| crystal | space group | case | method | remark | surface energy [J/m2] |
|---|---|---|---|---|---|
| orthorhombic Mg₂NiGa₃(010) surface | #63 | 4.2 Å film | PBEsol | - | 1.23 |
| Co2NiAgAl4 | Cmmm | (100) surface, 6.0 Å film | HSE06 | doubtful: it includes the strain energy of another functional's geometry | 1.76 |
| cubic Cs₂MnCl₆(110) surface | #225 | 7.2 Å film | HSE06 | - | 0.09 |
| cubic Mg₂ScPd(110) surface | #216 | 9.4 Å film | r2SCAN+rVV10 | doubtful: it includes the strain energy of another functional's geometry | 1.11 |
| orthorhombic ordered CdSe₀.₄Te₀.₆(100) surface | #44 | 4.5 Å film | HSE06 | - | 0.20 |
| monoclinic SnSi₆C(010) surface | #8 | 9.1 Å film | PET-OMat-S (machine-learned potential) | - | 0.94 |
| rhombohedral CdZn₄S₂Se₃(112̄0) surface | #160 | 4.0 Å film | PBEsol | - | 0.34 |
| monoclinic Au₃CuIn(001) surface | #14 | 8.3 Å film | PET-OMat-S (machine-learned potential) | - | 0.70 |
| B19 VPt(001) surface | - | 14.2 Å film | PBEsol | - | 2.32 |
| monoclinic Cs₂In₂As₂O(010) surface | #12 | 10.8 Å film | MACE-MPA-0 (machine-learned potential) | - | 0.36 |
| SrLaZn2Si2 | P-3m1 | (11-20) surface, 6.3 Å film | PET-OMat-S (machine-learned potential) | - | 1.05 |
| tetragonal SrCaSb(100) surface | #139 | 7.2 Å film | r2SCAN+D3(BJ)+SOC | doubtful: it includes the strain energy of another functional's geometry | 0.84 |
| MnRuNiAl | F-43m | (110) surface, 8.2 Å film | SOGGA | doubtful: it includes the strain energy of another functional's geometry | 2.48 |
| tetragonal ZrRhCuSi₂(100) surface | #119 | 7.5 Å film | r2SCAN | - | 2.20 |
| hexagonal CaPtSn(101̄0) surface | #189 | 6.4 Å film | PBEsol | - | 1.01 |
| monoclinic CaMnF₆(010) surface | #12 | 8.6 Å film | r2SCAN+rVV10 | doubtful: it includes the strain energy of another functional's geometry | 0.70 |